First-principles data

formula & space group & system & theory & remark & result \\
\hline
(100)-oriented AgCu2Al2 surface & P4/mbm & 3.6 Å thick film & HSE06 & - & workfunction 3.9 eV \\
Sc3GaO6 & R-3 & Zn_Ga (site 1 of 2), substitution level 1/4 & HSE06 & - & theoretical maximum gap around the Fermi energy 5.099 eV; theoretical occupied-unoccupied gap 0.547 eV; net μ_spin per cell 1 μB; maximum local spin moment 0.139 μB \\
Mg6Pt5Ag & P2/m & (001) surface, 13.7 Å film & BLYP & doubtful: it includes the strain energy of another functional's geometry & surface formation energy 0.9 J/m² \\
La5Ru2 & P-1 & Ir_Ru, substitution level 1/8 & optB88-vdW & doubtful: it includes the strain energy of another functional's geometry & substitutional energy -1.1 eV \\
BaMg2AuZn & I4mm & - & PET-OMat-S (machine-learned potential) & - & second-order elastic constant C44 19.88 GPa; VRH Poisson's ratio 0.348; vL (polycrystal) 3.120 km s⁻¹; polycrystalline transverse sound velocity 1.508 km s⁻¹; Debye temperature (elastic) 170.1 K \\
ordered Ba1.5Ca0.5GeO4 & P-3m1 & Se_O (2-fold site), substitution level 1/16 & HSE06 & - & theoretical maximum gap around the Fermi energy 4.901 eV; theoretical occupied-unoccupied gap 4.901 eV \\
(11-20)-oriented Cd2ZnS2Te surface & P3m1 & 8.3 Å thick film & r2SCAN & - & mean distance to the closest neighbouring atom 2.459 Å; distance between the top and bottom atomic planes of the slab 7.499 Å; shortest interatomic distance 2.302 Å \\
ordered Hf0.25Ti0.75MoC2 & P-1 & Si_C (site 2 of 3), substitution level 1/24 & MACE-MPA-0 (machine-learned potential) & - & substitutional energy 1.7 eV \\